Simulation summary

PET-OMAD-S (machine-learned potential) gives ordered PdGe0.5Si0.5 [Pmn21] a lowest Γ-point phonon frequency excluding acoustic modes (imaginary reported as negative) of 94.84 cm-1. LDA predicts that InGa2Al2As5 [R3m] has a lowest Γ-point phonon frequency excluding acoustic modes (imaginary reported as negative) of 38.27 cm-1. EAM (force field) predicts that CoPtNi [Imm2] has a lowest Γ-point phonon frequency excluding acoustic modes (imaginary reported as negative) of 122.0 cm-1. PET-OMat-S (machine-learned potential) gives RuCo3Ni2 [Pmmm] a lowest Γ-point phonon frequency excluding acoustic modes (imaginary reported as negative) of 92.76 cm-1. PBEsol predicts that Cd2Zn3S3Te2 [R3m] has a lowest Γ-point phonon frequency excluding acoustic modes (imaginary reported as negative) of 22.62 cm-1. PET-MAD-S 1.6+D3(BJ) (machine-learned potential) predicts that SrCaSbI [P4/mmm] has a lowest Γ-point phonon frequency excluding acoustic modes (imaginary reported as negative) of 48.38 cm-1. EAM (force field) predicts that Ni2Cu5 [R-3m] has a lowest Γ-point phonon frequency excluding acoustic modes (imaginary reported as negative) of 50.57 cm-1. PBEsol predicts that V2CO [R-3m] has a lowest Γ-point phonon frequency excluding acoustic modes (imaginary reported as negative) of 222.2 cm-1. MACE-MPA-0+D3(BJ) (machine-learned potential) predicts that ordered Sb2Se1.5Te1.5 [Pm] has a lowest Γ-point phonon frequency excluding acoustic modes (imaginary reported as negative) of 50.40 cm-1. PBE gives In3Al2P3As2 [R3m] a lowest Γ-point phonon frequency excluding acoustic modes (imaginary reported as negative) of 37.45 cm-1. PBEsol gives Mo3Ag2 [C2/m] a lowest Γ-point phonon frequency excluding acoustic modes (imaginary reported as negative) of 64.49 cm-1. PET-MAD-S 1.6 (machine-learned potential) gives Ta2Mo [Fmmm] a lowest Γ-point phonon frequency excluding acoustic modes (imaginary reported as negative) of 79.96 cm-1. PBE predicts that Ni3Zn2Al [P4/mmm] has a lowest Γ-point phonon frequency excluding acoustic modes (imaginary reported as negative) of 119.3 cm-1. MACE-MPA-0 (machine-learned potential) gives TiPtSi2 [Pmn21] a lowest Γ-point phonon frequency excluding acoustic modes (imaginary reported as negative) of 64.63 cm-1. EAM (force field) gives CoNiCu2 [I-4m2] a lowest Γ-point phonon frequency excluding acoustic modes (imaginary reported as negative) of 192.2 cm-1. PET-OMAD-S (machine-learned potential) gives GeSi3C3Sn [P3m1] a lowest Γ-point phonon frequency excluding acoustic modes (imaginary reported as negative) of 68.68 cm-1. MACE-MPA-0+D3(BJ) (machine-learned potential) predicts that GeCr2SiTe6 [R3] has a lowest Γ-point phonon frequency excluding acoustic modes (imaginary reported as negative) of 64.60 cm-1. PET-OMat-S (machine-learned potential) predicts that GeSi4C [P3m1] has a lowest Γ-point phonon frequency excluding acoustic modes (imaginary reported as negative) of 85.56 cm-1. PBE gives L10 NiPd a lowest Γ-point phonon frequency excluding acoustic modes (imaginary reported as negative) of 180.4 cm-1. PET-OMAD-S (machine-learned potential) predicts that SnGeSi4 [Cm] has a lowest Γ-point phonon frequency excluding acoustic modes (imaginary reported as negative) of 72.90 cm-1. PET-OMat-S+D3(BJ) (machine-learned potential) gives BiSb3Se2Te4 [Pm] a lowest Γ-point phonon frequency excluding acoustic modes (imaginary reported as negative) of 35.75 cm-1. MACE-MPA-0 (machine-learned potential) predicts that CoCu2 [C2/m] has a lowest Γ-point phonon frequency excluding acoustic modes (imaginary reported as negative) of 97.85 cm-1. PBE gives YScN2 [P4/mmm] a lowest Γ-point phonon frequency excluding acoustic modes (imaginary reported as negative) of -176.1 cm-1. LDA predicts that GeBiSbSe4 [R3m] has a lowest Γ-point phonon frequency excluding acoustic modes (imaginary reported as negative) of 43.00 cm-1.